Calculated properties

gas-phase oxidative addition IrCp + CH3OH → IrH(CH3O)Cp by PW6B95-D3(BJ)//ωB97X-D3(BJ) (remark: the same calculation in ωB97M-V missed its lab check on transition metals' reaction enthalpies; strong spin-orbit coupling is left out) → reaction enthalpy at 298 K -269.6 kJ/mol
gas-phase abstraction by NH₂ from Ru(C4H6)(PhEt) giving Ru(cyclo[C(CH₂CH₂)CHCHCHCHCH])(CH₂CHCHCH₂) and NH₃, PhEt: ethylbenzene by PBE0-D3(BJ)//ωB97X-D3(BJ) (remark: the same calculation in ωB97M-V missed its lab check on transition metals' reaction enthalpies) → reaction enthalpy at 298 K -26.8 kJ/mol
protolytic elimination of HCl from ZrCl₂F₂ + HF to form ZrClF₃ in the gas phase by ωB97M-V//ωB97X-D3(BJ) (remark: this method missed its lab check on transition metals' reaction enthalpies) → reaction enthalpy at 298 K -25.9 kJ/mol, Gibbs energy of reaction at 100 °C and 1 bar -25.7 kJ/mol, Gibbs energy of reaction at 200 °C and 1 bar -25.8 kJ/mol, Gibbs energy of reaction at 300 °C and 1 bar -25.9 kJ/mol, Gibbs energy of reaction at 400 °C and 1 bar -26.0 kJ/mol
vapor-phase conversion of AlF₃ to Al(CH₃C(O)O)F₂ by protonolysis with CH₃C(O)OH (byproduct HF) by CCSD(T)//ωB97X-D3(BJ) → reaction enthalpy at 298 K -49.4 kJ/mol
the gas-phase protolysis NiCp(NO) + HCl → NiCl(NO) + CpH by r2SCAN-D4//ωB97X-D3(BJ) (remark: the same calculation in ωB97M-V missed its lab check on transition metals' reaction enthalpies; spin-contaminated) → reaction enthalpy at 298 K 62.3 kJ/mol
protolytic elimination of HCl from SnClI + HI to form SnI₂ in the gas phase by ωB97M-V//ωB97X-D3(BJ) → reaction enthalpy at 298 K -12.2 kJ/mol, Gibbs energy of reaction at 100 °C and 1 bar -8.6 kJ/mol, Gibbs energy of reaction at 200 °C and 1 bar -7.5 kJ/mol, Gibbs energy of reaction at 300 °C and 1 bar -6.4 kJ/mol, Gibbs energy of reaction at 400 °C and 1 bar -5.2 kJ/mol
gas-phase protolysis Cu(acac)2 + (CH3)2NNH2 → Cu(CH3N(CH3)NH)(acac) + Hacac, Hacac: acetylacetone (enol), acac: acetylacetonate by ωB97M-V//ωB97X-D3(BJ) (remark: this method missed its lab check on transition metals' reaction enthalpies) → reaction enthalpy at 298 K 68.2 kJ/mol, Gibbs energy of reaction at 100 °C and 1 bar 52.4 kJ/mol, Gibbs energy of reaction at 200 °C and 1 bar 48.4 kJ/mol, Gibbs energy of reaction at 300 °C and 1 bar 44.5 kJ/mol, Gibbs energy of reaction at 400 °C and 1 bar 40.7 kJ/mol
gas-phase oxidative addition Rh(MeCp) + Cl2 → Rh(MeCp)Cl2 by PW6B95-D3(BJ)//ωB97X-D3(BJ) (remark: the same calculation in ωB97M-V missed its lab check on transition metals' reaction enthalpies) → reaction enthalpy at 298 K -442.3 kJ/mol
protolytic elimination of HCl from SnH₂Cl₂ + H₂ to form SnH₃Cl in the gas phase by ωB97M-V//ωB97X-D3(BJ) → reaction enthalpy at 298 K 70.2 kJ/mol, Gibbs energy of reaction at 100 °C and 1 bar 63.2 kJ/mol, Gibbs energy of reaction at 200 °C and 1 bar 61.6 kJ/mol, Gibbs energy of reaction at 300 °C and 1 bar 60.1 kJ/mol, Gibbs energy of reaction at 400 °C and 1 bar 58.8 kJ/mol
ligand-exchange pathway from Ti(CH₃)Cl₃ + SiCl₄ to TiCl₄ + SiCl₃CH₃ in the gas phase by ωB97M-V//ωB97X-D3(BJ) (remark: not checked against measurements) → reaction enthalpy at 298 K -78.1 kJ/mol, Gibbs energy of reaction at 100 °C and 1 bar -76.4 kJ/mol, Gibbs energy of reaction at 200 °C and 1 bar -75.8 kJ/mol, Gibbs energy of reaction at 300 °C and 1 bar -75.1 kJ/mol, Gibbs energy of reaction at 400 °C and 1 bar -74.4 kJ/mol
gas-phase protolysis of Rh(hfac)(CO)₂ by H₂O₂ to Rh(OOH)(CO)₂ + H(hfac), Hhfac: hexafluoroacetylacetone (enol), hfac: hexafluoroacetylacetonate by r2SCAN-D4//ωB97X-D3(BJ) (remark: the same calculation in ωB97M-V missed its lab check on transition metals' reaction enthalpies) → reaction enthalpy at 298 K 86.7 kJ/mol
bimolecular gas-phase addition step HI + MoOCl₃ → Mo(OH)Cl₃I by CCSD(T)//ωB97X-D3(BJ) (remark: not checked against measurements) → reaction enthalpy at 298 K 9.1 kJ/mol
ligand-exchange pathway from Hf(CH₃)₂F₂ + Al(CH₃)₃ to Hf(CH₃)₃F + Al(CH₃)₂F in the gas phase by PBE0-D3(BJ)//ωB97X-D3(BJ) (remark: not checked against measurements) → reaction enthalpy at 298 K 35.6 kJ/mol
vapor-phase conversion of GaF₃ to Ga(N(CH₃)₂)F₂ by protonolysis with HN(CH₃)₂ (byproduct HF) by CCSD(T)//ωB97X-D3(BJ) → reaction enthalpy at 298 K 13.2 kJ/mol
gas-phase oxidative addition Rh(EtCp)(CO) + HF → RhH(EtCp)F(CO) by PBE0-D3(BJ)//ωB97X-D3(BJ) (remark: the same calculation in ωB97M-V missed its lab check on transition metals' reaction enthalpies) → reaction enthalpy at 298 K -71.3 kJ/mol
gas-phase SiHCl₃ activation by Rh(acac) leading to the oxidative addition product RhH(SiCl₃)(acac), acac: acetylacetonate by r2SCAN-D4//ωB97X-D3(BJ) (remark: the same calculation in ωB97M-V missed its lab check on transition metals' reaction enthalpies; a ground state's spin is unsure; the bond is only partly broken in the product) → reaction enthalpy at 298 K -253.2 kJ/mol
the gas-phase insertion Ta(CH3)3Cl2 + SiCl2 → Ta(SiCl3)(CH3)3Cl by PBE0-D3(BJ)//ωB97X-D3(BJ) (remark: the same calculation in ωB97M-V missed its lab check on transition metals' reaction enthalpies) → reaction enthalpy at 298 K -96.7 kJ/mol
the gas-phase protolysis WBr3I2 + HI → WBr2I3 + HBr by r2SCAN-D4//ωB97X-D3(BJ) (remark: the same calculation in ωB97M-V missed its lab check on transition metals' reaction enthalpies; strong spin-orbit coupling is left out) → reaction enthalpy at 298 K 9.4 kJ/mol
the gas-phase reaction Hf(N(CH3)2)3Cp + cyclo[NHSiH2NHSiH2] → Hf(NHSiH2NHSiH2(cyclo[CHCHCHCHCH]))(N(CH3)2)3, second reactant: a molecular model of a silazane ring of two Si; surface modeled: silicon nitride by PBE0-D3(BJ)//ωB97X-D3(BJ) (remark: not checked against measurements; the new group bends back onto the metal, which a surface may not allow; a structure keeps a stray imaginary mode) → reaction enthalpy at 298 K -24.8 kJ/mol
gas-phase insertion Ti(N(CH3)2)2Cl2 + SiF2 → Ti(N(CH3)2)2(SiClF2)Cl by r2SCAN-D4//ωB97X-D3(BJ) (remark: the same calculation in ωB97M-V missed its lab check on transition metals' reaction enthalpies) → reaction enthalpy at 298 K -86.7 kJ/mol
vapor-phase conversion of Al(C₂H₅)₃ to Al(CH₃C(O)O)(C₂H₅)₂ by protonolysis with CH₃C(O)OH (byproduct C₂H₆) by PBE0-D3(BJ)//ωB97X-D3(BJ) → reaction enthalpy at 298 K -225.7 kJ/mol
bimolecular oxidative-addition reaction between RuCl₄(g) and N₂H₄(g) producing Ru(NH₂)₂Cl₄(g) by PW6B95-D3(BJ)//ωB97X-D3(BJ) (remark: the same calculation in ωB97M-V missed its lab check on transition metals' reaction enthalpies; a ground state's spin is unsure; spin-contaminated; a species has a lower, rearranged form; the path may end in a higher isomer of the product) → reaction enthalpy at 298 K -10.5 kJ/mol
protolytic elimination of CH₃CHCH₂ from Pt(CH₂CHCH₂)₂ + CH₃SH to form Pt(CH₂CHCH₂)(CH₃S) in the gas phase by PW6B95-D3(BJ)//ωB97X-D3(BJ) (remark: the same calculation in ωB97M-V missed its lab check on transition metals' reaction enthalpies) → reaction enthalpy at 298 K -14.4 kJ/mol
protolytic elimination of HCl from RuHCl₃ + H₂ to form RuH₂Cl₂ in the gas phase by ωB97M-V//ωB97X-D3(BJ) (remark: this method missed its lab check on transition metals' reaction enthalpies; a ground state's spin is unsure) → reaction enthalpy at 298 K -12.5 kJ/mol, Gibbs energy of reaction at 100 °C and 1 bar -26.6 kJ/mol, Gibbs energy of reaction at 200 °C and 1 bar -30.4 kJ/mol, Gibbs energy of reaction at 300 °C and 1 bar -34.1 kJ/mol, Gibbs energy of reaction at 400 °C and 1 bar -37.7 kJ/mol